GGA-PBEsol predicts that cleavage along a (0001) plane doped with Y at Co sites in Co (space group P6₃/mmc) (Y coverage 4.78 atoms nm⁻² or 1 per 4 primitive 1×1 cells, no net cell charge, cleavage through a 1.98 Å interlayer gap) has a traction (at a rigid opening of 0.25 Å) of 22.1 GPa, a traction (at a rigid opening of 0.45 Å) of 28.2 GPa, a traction (at a rigid opening of 0.57 Å) of 28.9 GPa, a traction (at a rigid opening of 0.65 Å) of 28.7 GPa, a traction (at a rigid opening of 0.9 Å) of 25.5 GPa and a traction (at a rigid opening of 1.4 Å) of 16.3 GPa.
r²SCAN gives an In atom (bonded to 6 O; 2.58 Å from the defect) at an O vacancy (charge 0; the missing O was bonded to 4 In; nearest metals In at 1.7 Å, In at 1.9 Å, In at 2.1 Å, In at 2.6 Å and Zn at 3.2 Å) in non-crystalline In–Ga–Zn oxide with [In]:[Ga]:[Zn] = 5:1:3 (remark: such values missed their lab check, which had only other elements; a learned potential made the glass; it may ionize in a larger cell) a quadrupole coupling C_Q of ¹¹⁵In of 162 MHz and a field-gradient asymmetry η of 0.89.
r²SCAN-D4//ωB97X-D3(BJ) predicts that gaseous ZrClBr (name: bromochlorozirconium) (remark: not checked against measurements; a ground state's spin is unsure) has an adiabatic electron affinity of 1.37 eV and an anion vertical detachment energy of 1.42 eV.
r²SCAN+rVV10//rev-vdW-DF2 gives the reaction Rh(acac)(CO)* → Rh(CO)* + acac* on Al/Rh-terminated RhAl(110) (acac: acetylacetonate) (remark: this method puts whole depositions too far uphill) a reaction energy (each species adsorbed separately) of 0.38 eV.